{"formula": "t-HfO2 (100) slab in vacuum (P42/nmc, 8 cation layers)", "case": "indexed on a 3.6 × 3.6 × 5.2 Å cell, at +1.5% biaxial strain, bare", "xc": "r²SCAN+rVV10", "remark": "not checked against measurements; the film left that phase as it relaxed, and what it became depends on the search", "mean cation–anion bond length in cation layer 1 (numbered from the surface, average of the two faces) [Å]": 2.106, "mean cation–anion bond length in cation layer 2 (numbered from the surface, average of the two faces) [Å]": 2.128, "mean cation–anion bond length in cation layer 3 (numbered from the surface, average of the two faces) [Å]": 2.107, "mean cation–anion bond length in cation layer 4 (numbered from the surface, average of the two faces) [Å]": 2.115}
{"formula": "freestanding (-101)-oriented monoclinic ZrO2 (P21/c) thin film with a thickness of 10 cation layers", "case": "bare", "xc": "r²SCAN+rVV10", "remark": "not checked against measurements", "mean cation–anion bond length in cation layer 1 (numbered from the surface, average of the two faces) [Å]": 2.044, "mean cation–anion bond length in cation layer 2 (numbered from the surface, average of the two faces) [Å]": 2.140, "mean cation–anion bond length in cation layer 3 (numbered from the surface, average of the two faces) [Å]": 2.162, "mean cation–anion bond length in cation layer 4 (numbered from the surface, average of the two faces) [Å]": 2.142, "mean cation–anion bond length in cation layer 5 (numbered from the surface, average of the two faces) [Å]": 2.143}
{"formula": "substrate-free Hf0.5Zr0.5O2 film 6 cation layers thick, cut parallel to the (100) plane of the antipolar Pbca crystal", "case": "indexed on a 10.0 × 5.2 × 5.1 Å cell, Hf and Zr in alternate planes, with 3 H2O taken up on each face per 27 Å² cell", "xc": "r²SCAN+rVV10", "remark": "not checked against measurements; some molecules are loosely bound and turn easily; sensitive to the arrangement of H", "average bond length d_avg in cation layer 1 counted from the side where the vacuum level is higher [Å]": 2.132, "average bond length d_avg in cation layer 2 counted from the side where the vacuum level is higher [Å]": 2.141, "average bond length d_avg in cation layer 3 counted from the side where the vacuum level is higher [Å]": 2.141, "average bond length d_avg in cation layer 4 counted from the side where the vacuum level is higher [Å]": 2.141, "average bond length d_avg in cation layer 5 counted from the side where the vacuum level is higher [Å]": 2.141, "average bond length d_avg in cation layer 6 counted from the side where the vacuum level is higher [Å]": 2.134}